DFT results

Formula, Space group, System, Functional, Remark, Result
cesium iridium telluride (CsIrTe₂), P-3m1, -, GGA-PBEsol, -, formation energy -0.51 eV atom⁻¹
C15 Co₂Ti, Fd-3m, +1.8% [001]/[110] shear strain, PET-MAD-S 1.6 (machine-learned potential), without LO-TO splitting, highest optical phonon frequency at Γ 401 cm⁻¹
AsBrSr₂, R-3m, -, GGA-PBEsol, -, static relative permittivity 13.1
F₆PTl, R-3, -, HSE, -, formation energy -2.65 eV atom⁻¹
AsBiSb₂Y₄, Cmmm, (001) in-plane biaxial strain of -3.6%, MACE-MPA-0 (machine-learned potential), -, V/N 27.8 Å³ per atom
ScGaN2, R3m, -, B3PW91, -, computed energy band gap 3.69 eV
intermetallic HfZrPt₂Ga₄, Amm2, under an applied pressure of 4 GPa, r²SCAN, -, softest optical mode frequency at q = 0 (negative if unstable) 80.72 cm⁻¹
CdSeTe₃Zn₃, Amm2, -, GGA-PBEsol, -, softest optical mode frequency at q = 0 (negative if unstable) 36.50 cm⁻¹